Relaxed structures from a DFT study of a Si vacancy near the interface of Si3N4 on Si(001)

They can include metastable forms and reference structures, such as a clean host or a free molecule. Learned potentials proposed many of the starting structures, and made any amorphous part.

A periodic cell (H18N72Si162, charge -1, net moment 1 μB), relaxed in r2SCAN:
252
Lattice="11.5491 0 0 0 11.5491 0 0.5542 0.4135 28.1478" pbc="T T T"
N 6.855 3.53 0.043
Si 6.555 8.943 0.05
N 11.396 5.024 0.092
N 6.542 10.632 0.128
H 0.115 5.98 0.295
N 4.031 3.935 0.467
N 4.146 0.214 0.572
Si 9.702 0.45 0.814
Si 9.917 4.552 0.983
Si 9.711 8.464 0.975
Si 2.473 3.462 1.155
Si 5.631 3.798 1.23
Si 2.538 11.518 1.247
Si 2.806 7.722 1.362
Si 5.631 11.407 1.423
Si 5.206 7.828 1.567
Si 9.953 2.362 2.236
Si 2.12 5.661 2.384
Si 9.759 6.379 2.391
Si 5.872 5.802 2.543
Si 9.618 10.192 2.502
Si 5.974 1.912 2.598
Si 2.154 9.639 2.607
Si 2.256 1.805 2.719
Si 5.697 9.671 2.957
Si 0.168 6.046 3.736
Si 0.186 2.14 3.812
Si 8.02 2.152 3.752
Si 7.866 6.039 3.803
Si 0.083 9.874 3.801
Si 3.957 5.764 3.939
Si 7.811 9.836 3.983
Si 4.128 1.92 4.086
Si 3.822 9.718 4.268
Si 0.162 4.095 5.148
Si 0.144 0.218 5.229
Si 7.917 4.066 5.153
Si 0.145 7.916 5.187
Si 7.879 0.259 5.261
Si 7.841 7.873 5.283
Si 4.03 3.912 5.351
Si 3.925 7.685 5.396
Si 3.985 0.115 5.538
Si 9.791 0.174 6.647
Si 2.035 4.011 6.614
Si 6.011 4.014 6.608
Si 9.81 4.04 6.565
Si 9.792 7.846 6.613
Si 1.985 0.192 6.736
Si 5.999 0.179 6.727
Si 1.974 7.817 6.692
Si 5.93 7.831 6.664
Si 1.995 2.139 8.05
Si 5.975 2.133 8.04
Si 9.789 2.139 7.98
Si 1.974 5.884 8.049
Si 5.952 5.909 8.016
Si 9.787 5.924 7.997
Si 2.04 9.76 8.033
Si 5.991 9.761 8.039
Si 9.796 9.764 8.006
Si 3.985 2.148 9.326
Si 3.967 5.948 9.312
Si 4.016 9.772 9.335
Si 7.9 2.142 9.404
Si 11.645 2.112 9.442
Si 7.874 5.925 9.384
Si 11.692 9.733 9.426
Si 7.906 9.784 9.434
Si 11.623 5.817 9.482
Si 4.037 0.181 10.624
Si 3.91 4.069 10.7
Si 4.001 7.841 10.721
Si 11.671 11.703 10.74
Si 8.002 0.221 10.762
Si 7.851 4.051 10.822
Si 7.87 7.823 10.775
Si 11.705 7.776 10.784
Si 11.521 3.918 10.973
Si 5.977 0.258 11.946
Si 2.124 0.196 11.974
Si 5.827 4.104 12.043
Si 2.039 4.038 12.141
Si 2.107 7.813 12.144
Si 5.908 7.843 12.118
Si 9.788 7.754 12.144
Si 9.881 0.286 12.268
Si 9.556 3.816 12.485
Si 5.936 2.171 13.328
Si 2.077 9.842 13.342
Si 5.99 9.892 13.281
Si 2.15 2.071 13.395
Si 9.82 9.752 13.359
Si 2.112 5.915 13.618
Si 5.862 5.928 13.57
Si 9.761 5.892 13.64
Si 8.132 2.265 14.155
Si 11.585 1.938 14.357
Si 4.059 10.026 14.567
Si 7.886 9.801 14.669
Si 11.717 9.754 14.736
Si 4.061 2.203 14.792
Si 7.784 5.894 14.951
Si 11.741 5.883 15.007
Si 4.01 5.936 15.118
Si 7.953 0.373 15.699
Si 7.896 3.74 15.985
Si 11.716 3.682 15.98
Si 4.125 8.233 15.979
Si 11.668 11.76 15.954
Si 4.039 0.291 16.11
Si 7.767 7.922 16.138
Si 11.845 7.95 16.254
Si 4.006 3.819 16.555
H 9.635 9.802 17.128
Si 9.705 0.698 17.221
Si 9.811 3.162 17.234
Si 9.744 8.311 17.294
Si 6.111 11.786 17.265
Si 5.931 8.591 17.441
Si 2.354 8.69 17.387
Si 2.006 11.798 17.371
Si 6.203 3.244 17.585
Si 1.805 3.304 17.68
N 6.221 10.224 18.048
N 2.11 10.259 18.248
N 6.325 1.583 18.401
N 1.642 1.644 18.461
N 2.784 7.452 18.547
N 9.828 4.005 18.838
N 5.656 7.508 18.785
H 6.966 10.188 18.755
N 6.681 4.352 18.901
N 1.35 4.528 18.902
H 11.585 7.186 18.899
H 6.47 6.965 19.052
N 4.045 5.134 19.414
Si 4.196 6.872 19.405
N 11.134 9.9 19.428
Si 9.928 11.166 19.351
Si 1.362 7.342 19.525
Si 8.25 4.077 19.632
Si 9.829 8.721 19.596
Si 11.349 4.255 19.727
Si 1.246 10.157 19.777
Si 0.792 1.375 20.017
Si 5.399 4.32 20.14
N 8.754 10.087 20.101
N 10.674 0.882 20.176
Si 6.433 1.698 20.167
Si 2.491 4.902 20.225
H 10.056 1.673 20.32
N 1.632 8.74 20.546
N 7.841 2.628 20.581
N 0.518 2.931 20.634
N 5.122 2.719 20.656
N 1.755 6.333 20.798
N 1.591 11.544 20.797
H 3.999 10.241 20.866
N 9.303 7.771 20.976
H 6.156 8.736 20.964
N 8.408 5.055 21.058
N 10.963 5.071 21.248
N 4.163 7.18 21.188
N 6.004 0.577 21.473
Si 2.58 7.724 21.52
N 5.796 5.105 21.638
H 6.537 5.793 21.599
Si 8.361 9.233 21.58
Si 9.606 6.155 21.663
N 6.633 9.237 21.714
N 3.103 4.378 21.785
N 3.997 10.407 21.874
Si 11.258 3.488 22.017
Si 8.311 3.592 21.961
Si 4.9 1.812 22.119
Si 4.297 5.701 22.191
Si 2.659 11.485 22.211
N 3.185 1.586 22.336
Si 5.712 10.59 22.268
N 9.793 2.776 22.359
H 11.596 8.757 22.469
Si 2.512 3.114 22.808
H 11.029 11.557 22.799
N 11.309 7.973 23.044
N 2.411 8.083 23.108
N 0.828 3.044 23.198
N 8.967 9.544 23.222
N 9.29 6.417 23.404
N 7.998 3.811 23.679
N 5.444 2.035 23.796
Si 9.817 8.086 23.82
N 2.103 10.849 23.796
N 10.895 11.519 23.809
N 8.227 0.946 23.851
Si 9.111 2.417 23.879
N 4.226 5.938 23.902
Si 1.107 7.434 23.928
N 6.056 10.827 23.987
N 1.361 5.791 24.084
H 4.443 7.931 24.214
Si 9.229 11.081 24.175
Si 2.672 9.255 24.304
Si 6.59 0.886 24.433
N 3.083 3.526 24.356
H 0.599 5.276 24.515
Si 8.392 5.323 24.462
Si 2.829 5.199 24.733
N 4.305 8.823 24.68
Si 11.991 2.749 24.823
Si 0.803 11.542 24.77
N 7.043 6.296 24.878
N 10.283 2.515 25.05
Si 5.495 5.633 25.011
Si 4.465 2.79 25.053
N 1.407 8.441 25.321
Si 5.559 9.773 25.272
N 1.293 1.49 25.529
N 10.095 8.398 25.548
N 5.238 4.13 25.784
N 11.945 4.085 25.896
N 8.806 10.835 25.853
N 9.104 4.874 26.003
N 11.891 10.718 26.146
N 6.574 1.004 26.182
Si 10.304 3.717 26.238
N 3.923 1.729 26.307
N 6.981 8.836 26.279
Si 11.663 9.039 26.258
Si 6.768 7.071 26.437
Si 8.817 9.222 26.354
N 2.814 5.329 26.477
N 4.745 10.578 26.508
N 5.193 6.51 26.563
Si 2.304 1.716 26.939
Si 5.032 0.63 26.997
H 4.042 10.03 26.984
Si 7.995 11.932 27.034
Si 4.442 5.053 27.067
Si 1.414 4.573 27.156
H 10.255 3.241 27.618
Si 8.58 5.076 27.678
N 7.789 6.578 27.683
Si 11.991 11.076 27.828
N 9.028 1.317 27.908
N 2.055 3.181 27.939
N 11.595 9.247 28.026
N 2.032 11.883 27.998
H 7.748 2.975 28.142
H 8.381 7.305 28.072
H 2.974 8.311 28.078
N 8.838 8.998 28.065

A periodic cell (H18N72Si162), relaxed in r2SCAN:
252
Lattice="11.5491 0 0 0 11.5491 0 0.5542 0.4135 28.1478" pbc="T T T"
N 6.863 3.529 0.043
Si 6.559 8.942 0.045
N 11.408 5.022 0.094
N 6.548 10.631 0.125
H 0.118 5.984 0.278
N 4.038 3.937 0.464
N 4.153 0.215 0.571
Si 9.71 0.45 0.807
Si 9.924 4.555 0.979
Si 9.716 8.464 0.972
Si 2.482 3.461 1.153
Si 5.638 3.8 1.226
Si 2.546 11.519 1.245
Si 2.815 7.724 1.365
Si 5.638 11.408 1.419
Si 5.214 7.832 1.567
Si 9.963 2.365 2.228
Si 2.133 5.667 2.39
Si 9.77 6.383 2.388
Si 5.882 5.806 2.54
Si 9.627 10.196 2.497
Si 5.984 1.914 2.593
Si 2.163 9.642 2.607
Si 2.267 1.806 2.719
Si 5.707 9.676 2.956
Si 8.031 2.158 3.744
Si 0.179 6.057 3.736
Si 0.196 2.148 3.806
Si 7.877 6.047 3.799
Si 0.091 9.883 3.797
Si 3.976 5.777 3.946
Si 7.821 9.844 3.979
Si 4.141 1.928 4.084
Si 3.833 9.729 4.267
Si 0.176 4.104 5.141
Si 7.93 4.073 5.146
Si 0.156 0.227 5.223
Si 0.156 7.93 5.185
Si 7.892 0.268 5.255
Si 7.854 7.882 5.279
Si 4.048 3.92 5.35
Si 3.947 7.704 5.405
Si 4 0.124 5.537
Si 9.804 0.187 6.641
Si 2.05 4.022 6.605
Si 6.031 4.026 6.607
Si 9.824 4.052 6.557
Si 9.803 7.863 6.611
Si 1.997 0.203 6.729
Si 6.017 0.193 6.726
Si 1.987 7.829 6.688
Si 5.958 7.86 6.676
Si 5.994 2.143 8.039
Si 2.014 2.152 8.039
Si 9.805 2.152 7.971
Si 1.98 5.893 8.042
Si 5.955 5.927 8.007
Si 9.793 5.938 7.987
Si 2.07 9.773 8.026
Si 9.816 9.784 8.007
Si 6.038 9.796 8.065
Si 4.002 2.156 9.318
Si 3.97 5.958 9.305
Si 4.048 9.777 9.329
Si 11.664 2.125 9.427
Si 7.923 2.171 9.403
Si 7.876 5.972 9.366
Si 11.718 9.723 9.41
Si 11.624 5.824 9.473
Si 7.964 9.844 9.485
Si 4.104 0.186 10.606
Si 3.895 4.076 10.689
Si 4.014 7.846 10.716
Si 0.216 11.702 10.701
Si 8.087 0.314 10.843
Si 7.809 4.096 10.786
Si 11.721 7.777 10.781
Si 7.881 7.856 10.777
Si 11.507 3.924 10.963
Si 6.021 0.278 11.963
Si 5.802 4.129 12.036
Si 2.198 11.714 11.951
Si 2.022 4.034 12.132
Si 2.121 7.801 12.14
Si 9.8 7.774 12.133
Si 5.916 7.856 12.116
Si 10.081 0.3 12.325
Si 9.493 3.879 12.431
Si 5.892 2.198 13.322
Si 2.096 9.825 13.342
Si 6.006 9.9 13.279
Si 2.14 2.041 13.35
Si 9.855 9.756 13.396
Si 2.109 5.901 13.613
Si 5.853 5.943 13.57
Si 9.745 5.914 13.64
Si 8.059 2.337 14.209
Si 11.575 1.756 14.316
Si 4.074 10.019 14.567
Si 7.895 9.817 14.669
Si 4.021 2.204 14.799
Si 11.747 9.689 14.757
Si 11.729 5.84 14.987
Si 7.771 5.919 14.953
Si 4.001 5.933 15.118
Si 7.947 0.388 15.694
Si 11.651 3.609 15.912
Si 7.867 3.784 16.022
Si 4.123 8.226 15.978
Si 11.656 11.681 15.989
Si 4.035 0.283 16.103
Si 7.767 7.94 16.141
Si 11.846 7.89 16.269
Si 3.983 3.821 16.556
H 9.668 9.79 17.107
Si 9.689 0.682 17.23
Si 9.781 3.142 17.236
Si 9.748 8.3 17.297
Si 6.102 11.79 17.265
Si 5.924 8.588 17.444
Si 2.352 8.67 17.385
Si 2.015 11.779 17.377
Si 6.178 3.243 17.597
Si 1.783 3.271 17.657
N 6.218 10.227 18.037
N 2.102 10.24 18.242
N 6.317 1.582 18.397
N 1.635 1.625 18.452
N 2.78 7.434 18.537
N 9.821 3.993 18.827
N 5.646 7.505 18.782
H 6.952 10.193 18.757
N 6.67 4.345 18.903
N 1.331 4.507 18.866
H 11.578 7.171 18.891
H 6.473 7.008 19.099
N 4.037 5.116 19.399
Si 4.19 6.856 19.401
N 11.128 9.893 19.424
Si 9.92 11.155 19.364
Si 1.355 7.325 19.515
Si 8.241 4.069 19.631
Si 9.823 8.713 19.599
Si 11.34 4.242 19.719
Si 1.24 10.142 19.779
Si 0.79 1.363 20.02
Si 5.389 4.309 20.143
N 8.747 10.079 20.101
N 10.671 0.879 20.17
Si 6.43 1.689 20.171
Si 2.481 4.878 20.207
H 10.052 1.665 20.339
N 1.625 8.72 20.536
N 7.84 2.619 20.575
N 0.524 2.925 20.626
N 5.118 2.707 20.654
N 1.747 6.31 20.78
N 1.59 11.531 20.792
H 4.002 10.234 20.862
N 9.297 7.761 20.97
H 6.146 8.717 20.976
N 8.404 5.046 21.052
N 10.958 5.06 21.236
N 4.154 7.164 21.178
N 6.003 0.566 21.47
Si 2.57 7.704 21.515
N 5.789 5.097 21.633
H 6.533 5.782 21.597
Si 8.355 9.222 21.586
Si 9.604 6.146 21.66
N 6.629 9.225 21.717
N 3.098 4.364 21.772
N 3.997 10.398 21.87
Si 11.26 3.481 22.014
Si 8.313 3.583 21.959
Si 4.898 1.8 22.119
Si 4.29 5.689 22.188
Si 2.66 11.474 22.212
N 3.183 1.575 22.331
Si 5.71 10.58 22.271
N 9.795 2.767 22.35
H 11.597 8.763 22.485
Si 2.512 3.104 22.805
H 11.033 11.547 22.797
N 11.308 7.964 23.038
N 2.408 8.071 23.1
N 0.828 3.036 23.194
N 8.969 9.536 23.22
N 9.292 6.408 23.399
N 8.002 3.803 23.674
N 8.229 0.939 23.845
N 5.446 2.028 23.792
Si 9.818 8.077 23.819
N 2.103 10.838 23.792
N 10.897 11.512 23.807
Si 9.114 2.409 23.875
N 4.223 5.931 23.896
Si 1.105 7.424 23.925
N 6.057 10.821 23.985
N 1.36 5.781 24.078
H 4.446 7.924 24.213
Si 9.232 11.075 24.173
N 3.086 3.52 24.349
Si 2.672 9.243 24.298
Si 6.593 0.879 24.43
H 0.599 5.268 24.514
Si 8.392 5.316 24.46
Si 2.829 5.192 24.73
N 4.306 8.818 24.674
Si 11.994 2.743 24.822
Si 0.807 11.536 24.768
N 7.044 6.292 24.872
N 10.285 2.51 25.046
Si 4.468 2.785 25.049
Si 5.496 5.63 25.005
N 1.407 8.431 25.315
Si 5.559 9.768 25.271
N 1.298 1.484 25.526
N 10.098 8.392 25.546
N 5.241 4.127 25.778
N 11.948 4.078 25.895
N 8.811 10.83 25.851
N 9.107 4.871 25.999
N 11.898 10.711 26.144
N 6.578 0.999 26.179
Si 10.305 3.713 26.234
N 3.927 1.726 26.304
N 6.983 8.832 26.278
Si 11.667 9.033 26.256
Si 6.769 7.067 26.432
Si 8.82 9.218 26.352
N 2.817 5.322 26.472
N 4.748 10.574 26.508
N 5.194 6.508 26.556
Si 2.309 1.713 26.937
Si 5.037 0.627 26.994
H 4.039 10.029 26.98
Si 8 11.93 27.03
Si 4.445 5.05 27.061
Si 1.419 4.568 27.154
H 10.252 3.241 27.616
Si 8.585 5.076 27.674
N 7.79 6.575 27.68
Si 11.998 11.071 27.825
N 9.033 1.316 27.904
N 2.062 3.178 27.94
N 11.6 9.243 28.025
N 2.038 11.881 27.998
H 7.754 2.974 28.141
H 8.381 7.305 28.068
H 2.979 8.312 28.083
N 8.842 8.995 28.063

A periodic cell (H18N72Si162, charge +1, net moment 1 μB), relaxed in r2SCAN:
252
Lattice="11.5491 0 0 0 11.5491 0 0.5542 0.4135 28.1478" pbc="T T T"
Si 6.563 8.95 0.041
N 6.865 3.539 0.051
N 11.415 5.027 0.101
N 6.557 10.64 0.13
H 0.105 5.999 0.259
N 4.038 3.944 0.466
N 4.157 0.223 0.576
Si 9.717 0.452 0.805
Si 9.929 4.559 0.976
Si 9.721 8.47 0.966
Si 2.482 3.464 1.148
Si 5.637 3.809 1.228
Si 2.551 11.524 1.245
Si 2.818 7.73 1.365
Si 5.645 11.416 1.418
Si 5.218 7.84 1.566
Si 9.965 2.368 2.232
Si 2.129 5.669 2.385
Si 9.768 6.388 2.391
Si 5.876 5.815 2.549
Si 9.638 10.197 2.503
Si 5.986 1.922 2.596
Si 2.172 9.643 2.616
Si 2.269 1.812 2.721
Si 5.718 9.682 2.954
Si 8.035 2.164 3.745
Si 0.178 6.053 3.732
Si 0.2 2.146 3.807
Si 7.877 6.052 3.801
Si 0.098 9.879 3.801
Si 3.96 5.781 3.948
Si 7.829 9.851 3.978
Si 4.143 1.931 4.085
Si 3.853 9.733 4.268
Si 0.175 4.103 5.141
Si 7.93 4.077 5.147
Si 0.159 0.226 5.226
Si 0.159 7.921 5.186
Si 7.898 0.274 5.253
Si 7.857 7.891 5.28
Si 4.042 3.922 5.351
Si 3.949 7.705 5.408
Si 4.005 0.125 5.54
Si 9.806 0.185 6.64
Si 2.047 4.024 6.608
Si 6.028 4.021 6.6
Si 9.826 4.051 6.556
Si 9.806 7.861 6.611
Si 2.003 0.206 6.728
Si 6.024 0.187 6.723
Si 5.96 7.821 6.675
Si 1.987 7.869 6.693
Si 2.018 2.146 8.04
Si 5.993 2.144 8.03
Si 9.81 2.15 7.968
Si 2.059 5.922 8.008
Si 6.028 5.892 8.038
Si 9.824 5.935 7.985
Si 5.96 9.762 8.022
Si 9.787 9.782 8.004
Si 1.993 9.807 8.068
Si 4.007 2.152 9.316
Si 4.037 5.955 9.304
Si 3.986 9.771 9.328
Si 7.924 2.127 9.389
Si 11.667 2.164 9.427
Si 7.963 5.846 9.44
Si 11.71 5.947 9.396
Si 7.876 9.715 9.395
Si 11.625 9.843 9.495
Si 3.922 0.18 10.601
Si 7.823 0.163 10.663
Si 4.087 4.07 10.685
Si 4.012 7.842 10.714
Si 0.228 4.069 10.816
Si 7.873 7.781 10.773
Si 11.717 7.847 10.783
Si 11.514 0.301 10.861
Si 8.064 3.939 10.922
Si 5.851 0.178 11.913
Si 2.029 0.247 11.996
Si 5.99 4.036 12.076
Si 2.212 4.119 12.094
Si 2.121 7.849 12.137
Si 5.913 7.794 12.116
Si 9.794 7.77 12.13
Si 9.502 0.297 12.308
Si 10.07 3.87 12.433
Si 5.901 2.059 13.307
Si 5.963 9.834 13.283
Si 2.051 9.876 13.333
Si 2.155 2.161 13.351
Si 9.737 9.752 13.396
Si 5.91 5.878 13.568
Si 9.858 5.908 13.643
Si 2.168 5.956 13.617
Si 8.046 1.751 14.218
Si 11.564 2.304 14.311
Si 4.032 10.011 14.565
Si 7.827 9.642 14.722
Si 11.681 9.838 14.704
Si 4.043 2.192 14.803
Si 7.845 5.757 14.915
Si 11.799 5.994 15.024
Si 4.056 5.924 15.119
Si 11.571 0.357 15.819
Si 7.962 3.551 15.883
Si 7.862 11.677 15.873
Si 4.129 8.218 15.97
Si 4.009 0.272 16.108
Si 11.737 3.832 16.055
Si 7.774 7.765 16.173
Si 11.837 8.047 16.25
Si 4.031 3.808 16.558
H 9.55 9.775 17.125
Si 9.691 0.671 17.241
Si 9.834 3.135 17.241
Si 1.954 0.288 17.321
Si 9.731 8.294 17.313
Si 2.351 8.705 17.367
Si 6.031 11.69 17.357
Si 5.924 8.511 17.456
Si 6.227 3.162 17.568
Si 1.828 3.317 17.699
N 6.121 10.124 18.136
N 2.036 10.294 18.18
N 6.307 1.525 18.422
N 1.608 1.655 18.431
N 2.783 7.461 18.52
N 9.815 3.99 18.825
H 6.407 6.701 18.849
N 5.665 7.388 18.75
N 6.683 4.305 18.859
N 1.343 4.531 18.902
H 11.598 7.199 18.87
H 6.84 10.098 18.871
N 4.024 5.106 19.393
Si 4.183 6.842 19.391
N 11.127 9.887 19.439
Si 9.931 11.154 19.378
Si 1.368 7.352 19.512
Si 8.242 4.059 19.63
Si 9.817 8.716 19.61
Si 11.338 4.252 19.725
Si 1.24 10.167 19.761
Si 0.785 1.377 20.019
Si 5.385 4.294 20.117
N 8.744 10.087 20.104
N 10.671 0.882 20.184
Si 6.431 1.679 20.189
Si 2.478 4.9 20.233
H 10.048 1.662 20.365
N 1.667 8.756 20.512
N 7.836 2.619 20.581
N 0.516 2.934 20.629
N 5.114 2.701 20.651
N 1.753 6.345 20.785
N 1.6 11.55 20.774
H 4.008 10.247 20.863
N 8.404 5.047 21.044
N 9.291 7.766 20.976
H 6.13 8.67 21.029
N 10.958 5.071 21.236
N 4.163 7.172 21.166
N 6.003 0.567 21.486
Si 2.589 7.735 21.509
N 5.794 5.097 21.6
H 6.532 5.788 21.551
Si 8.349 9.226 21.59
Si 9.598 6.152 21.659
N 6.624 9.226 21.726
N 3.098 4.379 21.783
N 3.994 10.403 21.872
Si 11.257 3.491 22.019
Si 8.307 3.592 21.962
Si 4.896 1.806 22.127
Si 4.304 5.696 22.18
Si 2.659 11.484 22.209
N 3.181 1.584 22.335
Si 5.706 10.58 22.281
N 9.791 2.778 22.353
H 11.597 8.784 22.492
Si 2.513 3.113 22.811
H 11.032 11.562 22.798
N 11.311 7.975 23.033
N 2.414 8.088 23.095
N 0.828 3.046 23.196
N 8.97 9.544 23.221
N 9.294 6.415 23.398
N 7.999 3.814 23.677
N 8.229 0.948 23.848
N 5.446 2.036 23.796
Si 9.821 8.085 23.817
N 2.101 10.85 23.789
N 10.897 11.524 23.808
Si 9.112 2.419 23.878
N 4.237 5.937 23.889
Si 1.111 7.434 23.916
N 6.056 10.828 23.993
N 1.368 5.791 24.073
H 4.445 7.933 24.219
Si 9.232 11.084 24.173
Si 2.673 9.256 24.298
Si 6.593 0.887 24.433
N 3.087 3.528 24.354
H 0.606 5.279 24.51
Si 8.394 5.327 24.461
Si 2.836 5.203 24.726
N 4.305 8.828 24.68
Si 11.993 2.752 24.824
Si 0.807 11.546 24.767
N 7.049 6.304 24.877
N 10.283 2.521 25.049
Si 5.502 5.639 25.006
Si 4.47 2.795 25.053
N 1.409 8.439 25.31
Si 5.559 9.775 25.277
N 1.296 1.493 25.529
N 10.101 8.399 25.544
N 5.245 4.136 25.781
N 11.948 4.089 25.896
N 8.815 10.84 25.853
N 9.107 4.883 26.002
N 11.903 10.717 26.144
N 6.581 1.008 26.183
Si 10.306 3.725 26.235
N 3.929 1.734 26.308
N 6.987 8.842 26.284
Si 11.67 9.038 26.251
Si 6.772 7.076 26.436
Si 8.825 9.226 26.35
N 2.82 5.332 26.471
N 4.753 10.58 26.519
N 5.196 6.517 26.559
Si 2.311 1.72 26.937
Si 5.04 0.635 26.996
H 4.034 10.04 26.982
Si 8.005 11.938 27.029
Si 4.447 5.059 27.061
Si 1.422 4.578 27.151
H 10.249 3.256 27.619
Si 8.585 5.086 27.675
N 7.788 6.585 27.689
Si 12.004 11.073 27.822
N 9.038 1.322 27.911
N 2.062 3.186 27.94
N 11.606 9.246 28.023
N 2.04 11.888 28.003
H 7.752 2.982 28.142
H 8.385 7.314 28.07
H 2.978 8.321 28.085
N 8.848 9.004 28.064
